Calculated properties

junction between InAlAs (25% In) and AlAs grown on In0.75Ga0.25P(001) by HSE06 with spin–orbit coupling → conduction band discontinuity ΔE_c (positive if higher in AlAs) -0.195 eV, valence band discontinuity ΔE_v (positive if higher in In0.25Al0.75As) 0.0897 eV, computed band gap E_g of In0.25Al0.75As 1.93 eV, computed band gap E_g of AlAs 1.82 eV
RbNdO2(0001) deposited on Cu2CdSiSe4(110) by r2SCAN+rVV10 with HSE06 band edges (remark: 4f levels left out) → valence band discontinuity ΔE_v (positive if higher in RbNdO2) 1.25 eV, conduction band discontinuity ΔE_c (positive if higher in RbNdO2) 4.46 eV
PbBi2Te4 on GeSe by r2SCAN+rVV10 with HSE06 band edges (remark: unreliable, as it has next to no gap) → conduction band discontinuity ΔE_c (positive if higher in PbBi2Te4) -1.75 eV
RbAgO(100) deposited on CuInS2(103) by r2SCAN+rVV10 with HSE06 band edges → valence band discontinuity ΔE_v (positive if higher in RbAgO) -0.343 eV, conduction band discontinuity ΔE_c (positive if higher in RbAgO) 1.35 eV
Cr3Ir on a-HfO2 by DFT (r2SCAN) (remark: a learned potential made the glass; this method failed a lab check: effective work function on HfO₂) → eWF 4.08 eV
film of Si2CN4(100) on Ca4Sb2O(001) by r2SCAN+rVV10 → work of interfacial separation 0.926 J/m2, shortest distance across the interface 2.27 Å, interface dipole potential 1.50 eV
Ia-3 La2O3(110) on Fd-3m ZnGa2O4(110) by r2SCAN+rVV10 → work of interfacial separation 1.36 J/m2, shortest distance across the interface 1.86 Å, interface dipole potential -2.18 eV
Fm-3m TiC(100) on Fm-3m Mg2Sn(110) by r2SCAN+rVV10 with HSE06 band edges (remark: this method failed a lab check: a barrier's change between two metals on one substrate) → Schottky barrier Φ_n -0.195 eV, Schottky barrier Φ_p 0.236 eV